Computed values

## wurtzite AlN (space group #186), $\mathrm{Zn_{Al}}$–$\mathrm{Li_{Al}}$ center, charge -1, spin 1, about Cs symmetry, nucleus: N with 3 Al at 1.90 to 1.91 Å and 1 Li at 2.23 Å, with the most spin
r2SCAN on HSE06 geometries results
remark: in a test radical the isotropic part was over 25% off the all-electron value
¹⁴N Fermi contact hyperfine constant: 20.5 MHz
¹⁴N anisotropic hyperfine constant b (A∥ = a + 2b): 16.8 MHz

## BN (space group F-43m), B on N's site, charge 0, spin 1, about Cs symmetry, nucleus: N with 4 B at 1.54 to 1.58 Å, 2.57 Å from the atom with the most spin, mean of 2 alike
PBEsol on HSE06 geometries results
remark: the ground state is unsure
¹⁴N Fermi contact hyperfine constant: 3.46 MHz
¹⁴N anisotropic hyperfine constant b (A∥ = a + 2b): 1.50 MHz
C$_Q$(¹⁴N): -0.25 MHz
Voronoi spin population of the atom: 0.053 electrons